DFT results

Cs4O5At [I4], F substituting for O (site 2 of 2), 1 in 15 by r²SCAN+D3(BJ)-ATM => DOS within ~0.4 eV of EF 0.198 states/eV per atom